We ran HSE on the complex formed by a H interstitial and a H interstitial (H(i)–H(i)) in HfO2 (hafnium oxide) in Pca2_1 (charge +1, spin 1/2, about C1 symmetry, nucleus: Hf with 7 O at 2.13 to 2.21 Å and 1 H at 2.45 Å, 2.59 Å from the atom with the most spin) (remark: hardly checked against measurements for such a metal; this charge is never the stable one; the electron may be partly the host's own; the orbital term is left out, and may be large; the isotropic part lacks core polarization) and found that its ¹⁷⁷Hf A-tensor eigenvalue of smallest magnitude is -10.8 MHz, its principal component of A(¹⁷⁷Hf) with the second-largest magnitude is -11.5 MHz and its largest-magnitude principal value of the ¹⁷⁷Hf hyperfine tensor is 20.2 MHz.